Crystal; System; Theory; Shortest C(adsorbate)-Co(surface) bond length [Å]
2,2,6,6-tetramethyl-3,5-heptanedione (enol) adsorbed on bare Co(0001); molecular adsorption, coverage 0.68 nm⁻²; vdW-DF2; 2.18